GW (G0W0@PBE) predicts that ordered In0.625Al0.375P0.375As0.625 (Pm) has a calculated largest gap near E_F of 1.390 eV and a calculated energy of the lowest unoccupied state relative to the highest occupied state of 1.390 eV.
DFT (LDA) gives the (110) surface of LaYInGa (P4mm) (7.8 Å film) a work function Φ of 3.72 eV.
TM predicts that MgSc3Ru2 (P4/mmm) has a density of states within about 0.4 eV of the Fermi energy of 0.559 states/eV per atom.
DFT-PBEsol gives CoNiSi (Pnma) a volume per atom of 10.4 A^3/atom.
TM predicts that the neutral vanadium vacancy (site 1 of 2) in vanadium rhodium silicide V5RhSi2 (P-4m2) (32-atom cell) has a density of states within about 0.4 eV of the Fermi energy of 0.777 states/eV per atom.
DFT (r2SCAN) predicts that the lanthanum cerium indium germanide LaCe3In2Ge4 (Amm2) has a magnetic moment of 0.29 μ_B/atom.
DFT (r2SCAN) gives the (100) face of intermetallic FeIrPt6 (I4/mmm) (5.8 Å film) a work function Φ of 5.49 eV.
DFT-PBEsol gives intermetallic HfZr2Cu (P4/mmm) a softest optical mode frequency at q = 0 (negative if unstable) of 94.30 1/cm.
hybrid DFT (HSE06) predicts that the neutral Al vacancy in intermetallic V6AlSn (Pm-3) (32-atom cell) has a density of states within about 0.4 eV of the Fermi energy of 0.787 states/eV per atom.
DFT (r2SCAN) gives the (110) surface of CoAgCu (C2/m) (10.1 Å film) a magnetic moment of 0.64 μ_B/atom.
DFT (r2SCAN) predicts that intermetallic RuCoAl2 (Cmmm) has a K_0 of 205 GPa.
hybrid DFT (HSE06) gives intermetallic Ca2Ni (Pnma) a density of states within about 0.4 eV of the Fermi energy of 0.568 states/eV per atom.
vdW-DF-C09 gives the potassium rubidium silver oxide KRb2Ag3O6 (P2/m) a conduction-band effective mass of 0.72 m0.
DFT (LDA) gives the (110) surface of TiRuFeGe (F-43m) (4.2 Å film) (remark: doubtful) a work function Φ of 4.50 eV.
GAM gives Cl at the Se position (site 4 of 4) in barium mercury selenide BaHgSe2 (Pmc21) (1 in 16) a calculated energy of the lowest unoccupied state relative to the highest occupied state of 0.000 eV.
r2SCAN+SOC predicts that the (101) surface of RuIr5Ga4 (P4/mmm) (11.2 Å film) has a work function Φ of 4.54 eV.
r2SCAN+SOC predicts that intermetallic RhCu6Ag2 (Imm2) (remark: doubtful: it includes the strain energy of another functional's geometry) has an E_f of 0.10 eV atom⁻¹.
BEEF-vdW gives the neutral Ti vacancy in intermetallic TiPd4 (I4/m) (30-atom cell, Pd-rich) (remark: doubtful: it includes the strain energy of another functional's geometry) an E_f of 0.59 eV.
MS0 predicts that Nb6AlSi2C3 (Cmcm) has a volume per atom of 14.0 A^3/atom.
DFT-PBEsol predicts that the (110) surface of LaSb (P4/mmm) (8.8 Å film) has a work function Φ of 3.51 eV.
hybrid DFT (HSE06) predicts that the (010) face of calcium oxide CaO3 (Aea2) (9.1 Å film) has a calculated minimum direct band gap of 4.821 eV.
revTPSS gives In at the Hg position in silver mercury gallium selenide AgHg2GaSe4 (I-42m) (1 in 8) (remark: doubtful: it includes the strain energy of another functional's geometry) an energy of substitution of -0.30 eV.
hybrid DFT (HSE06) gives intermetallic Ir5Co4 (I4/mmm) (remark: not the ground state) a maximum atom-resolved spin moment of 2.156 Bohr magnetons.
DFT (r2SCAN) gives I substituting for Se (site 3 of 4) in a sheet of PtSSe (1 in 12) an a-axis lattice constant of 3.623 Å, a b-axis lattice constant of 12.55 Å, a thickness between the outermost atoms of 3.322 Å, an average distance from the dopant site to its 3 nearest neighbors of 2.800 Å and a relative change in area per atom of 0.332 %.